| formula | system | method | remark | result |
|---|---|---|---|---|
| Ta at the Σ5 (310)[001] symmetric tilt grain boundary in fcc Cu | one solute atom per 0.81 nm² | r2SCAN meta-GGA | only its sign was checked against measurements | solute-induced change in the work of separation per solute atom in the Rice-Wang model, lowest-energy site on either fracture surface (negative = embrittling) 0.76 eV; Δ(2γ_int), solute at its most stable site on either fracture surface 0.15 J/m² |
| C1 (CaF2-type) CoSi2 with W substituted on Si sites at the Σ11 (113)[1-10] symmetric tilt grain boundary | A = 0.94 nm² per solute | GGA-PBEsol | not checked against measurements; the fracture surfaces are metastable | solute-induced change in the work of separation per solute atom in the Rice-Wang model, lowest-energy site on either fracture surface (negative = embrittling) -0.40 eV |
| interstitial N at the Σ5 (210)[001] symmetric tilt grain boundary in CsCl-type NiAl | one solute atom per 0.73 nm² | RPBE | not checked against measurements | solute-induced change in the work of separation per solute atom in the Rice-Wang model, lowest-energy site on either fracture surface (negative = embrittling) -0.54 eV |
| O at the Σ7 (0001) twist GB in hcp Ru | A = 1.33 nm² per solute | RPBE | only its sign in r2SCAN was checked against measurements | solute-induced change in the work of separation per solute atom in the Rice-Wang model, lowest-energy site on either fracture surface (negative = embrittling) -3.08 eV |
| S substituting for Si at the (103)[010] symmetric tilt grain boundary in C11b MoSi2 | one solute atom per 0.99 nm² | r2SCAN meta-GGA | not checked against measurements | Rice-Wang change in cleavage work per impurity atom (negative when embrittling), impurity left in place on cleavage -1.84 eV; Δ(2γ_int), solute left at its as-cleaved site -0.30 J/m²; as-cleaved fracture-surface segregation energy relative to substitutional solute in bulk MoSi2 (negative = attractive) -2.26 eV |
| interstitial F at the coincidence interface of tetragonal MoSi2(110) with N-terminated TiN(111) | one solute atom per 0.71 nm², matched at 4:9 surface cells, rotated by 0.1°, TiN strained by 0.9% and 0.6% | GGA-PBEsol | the same calculation in r2SCAN missed its lab check; an idealized interface, with no sites tried inside the TiN; the fracture surfaces are metastable | effect of solute on work of separation, per solute atom, Rice-Wang (positive = cohesion-enhancing, negative = embrittling), MoSi2-side fracture surface carrying the solute -1.68 eV |
| interstitial O at the coincidence interface of B20 CoSi(001) with O-terminated α-quartz SiO2(0001) | one solute atom per 1.54 nm², matched at 8:7 surface cells, rotated by 0°, SiO2 strained by 2.9% and 1.8% | RPBE | the same calculation in r2SCAN missed its lab check; an idealized interface, with no sites tried inside the SiO2; the partner has distorted; the host has moments that may be an artifact; the interface was relaxed in a higher electronic state; the conductor would break within itself first; the fracture surfaces are metastable; the bare oxygen-rich face may have a lower form | effect of solute on work of separation, per solute atom, Rice-Wang (positive = cohesion-enhancing, negative = embrittling), CoSi-side fracture surface carrying the solute -0.57 eV |
| Si substituting for Al at the Σ3 (112)[1-10] symmetric tilt grain boundary in CsCl-type RuAl | one solute atom per 0.87 nm² | RPBE | not checked against measurements | solute-induced change in the work of separation per solute atom in the Rice-Wang model, lowest-energy site on either fracture surface (negative = embrittling) -0.23 eV |